LDA gives rhombohedral BBi$_{2}$In (space group #160) a mean magnitude of the group velocity on the Fermi surface of 6.949 10⁵ m/s.

PBEsol gives tetragonal AgTi$_{2}$ (space group #139) (using the Zr$_{2}$Ag cell parameters) a mean magnitude of the group velocity on the Fermi surface of 3.072 10⁵ m/s.

r²SCAN gives trigonal C$_{2}$MoSi (space group #156) (+1% equibiaxial strain in (10-10)) a mean magnitude of the group velocity on the Fermi surface of 3.673 10⁵ m/s, a ΔE vs. the undeformed cell of 3.289 meV/atom and a direction-averaged in-plane stress σ$_{ip}$ (positive for tension) of 4.425 GPa.

LDA predicts that SnTe (space group R-3m) (on the lattice of PtTe) has a mean magnitude of the group velocity on the Fermi surface of 7.992 10⁵ m/s.